## O5 Ta2 [C2/m, #12], initialized in the C2 phase
HSE06@PBE results
calculated Eg: 4.99 eV
measured: O5 Ta2 (phase not stated): band gap = 3.9 eV

## Ge1 Te1 [P6̄m2, #187]
DFT-PBEsol results
formation enthalpy: 0.06 eV per atom
measured: Ge1 Te1 (R3m): formation enthalpy = -7.8 kcal/mol (298 K)